* beta-Si$_3$N$_4$ (space group P6$_3$/m, hexagonal), Zr at the Si position, overall spin moment 1 μB when the defect charge is -1, 0 μB when it is -2: HISS (remark: this method missed its lab check) (-1/-2) defect level above the top of the valence band 5.82 eV, (-1/-2) defect level below the bottom of the conduction band 0.80 eV
* OH_S in free-standing monolayer 1T-ZrS$_2$: HSE (remark: a shallow level, mostly set by the cell's size; depends on the cell's size; such values missed their lab check) (+1/0) defect level above the top of the valence band 1.83 eV, donor ionization energy (+1/0) 0.23 eV, (+1/0) transition level referenced to vacuum -5.28 eV
* single S vacancy in a freestanding GaS monolayer: HSE (remark: such values missed their lab check) (+2/+1) defect level above the top of the valence band 0.00 eV, (+2/+1) defect level below the bottom of the conduction band 3.24 eV, (+2/+1) transition level referenced to vacuum -6.78 eV, (+1/0) defect level above the top of the valence band 0.48 eV, donor ionization energy (+1/0) 2.76 eV, (+1/0) transition level referenced to vacuum -6.29 eV
* Al$_7$BN$_8$ (space group Cm, monoclinic), In at the B position, atomically ordered alloy: HSE (remark: the carriers may be the host's own; a charge may not be stable; the host's gap may be too narrow) (0/-2) defect level above the top of the valence band 4.70 eV, (0/-2) defect level below the bottom of the conduction band 0.36 eV
* interstitial of Ti within the atomic layer of free-standing single-layer InSe: HSE (remark: such values missed their lab check) (+2/+1) defect level above the top of the valence band 0.35 eV, (+2/+1) defect level below the bottom of the conduction band 1.92 eV, (+2/+1) transition level referenced to vacuum -6.08 eV
* 4H-SiC, Pt at the Si position, at a hexagonal (h) Si lattice site, total spin moment 3 μB in the -1 charge state and 2 μB in the -2 charge state: DD-r²SCAN (-1/-2) defect level above the top of the valence band 2.84 eV, (-1/-2) defect level below the bottom of the conduction band 0.66 eV
* AlSb, interstitial Ni: r²SCAN+rVV10 with HSE06 band edges (remark: a lower state may be missing; spin-orbit coupling matters here, and is left out; less sure for a partly filled d or f shell) (+1/0) defect level above the top of the valence band 0.29 eV, donor ionization energy (+1/0) 1.47 eV
* tetragonal PbTiO3 (space group P4mm), Sn on Pb's site: DD-RSH-CAM (+2/0) defect level above the top of the valence band 1.27 eV, (+2/0) defect level below the bottom of the conduction band 2.61 eV